{"formula": "TiAu2", "sg": "I4/mmm", "xc": "PBEsol+DMFT", "largest paramagnetic-state d-shell local moment at long times [μB]": 0.423, "largest instantaneous d-shell magnetic moment [μB]": 1.686}